Calculated properties

PBEsol run on TaNb3CN (Imm2) (remark: doubtful) finished: phonon-limited resistivity at 300 K = 100.7 μΩ cm
PBEsol run on Hf2NiGa (P4/mmm) finished: phonon-limited resistivity at 300 K = 45.9 μΩ cm
r2SCAN run on Ti2WPt (Fm-3m) finished: phonon-limited resistivity at 300 K = 14.4 μΩ cm
r2SCAN run on Ca2PtZn (Amm2) finished: phonon-limited resistivity at 300 K = 16.8 μΩ cm
r2SCAN run on IrPtCu6 (P4/mmm) finished: phonon-limited resistivity at 300 K = 8.2 μΩ cm
PBEsol run on Pt2Mo-type MoNi2 (Immm) finished: phonon-limited resistivity at 300 K = 15.5 μΩ cm
r2SCAN run on Ga2NAs (P3m1), biaxially strained by +0.5% in the (0001) plane finished: phonon-limited resistivity at 300 K = 47.8 μΩ cm
r2SCAN run on TaTiSi2 (Amm2) finished: phonon-limited resistivity at 300 K = 27.3 μΩ cm